Calculated properties

Y4Ge3 (I-43d) by r²SCAN+rVV10 → net spin moment 0.00 μB/atom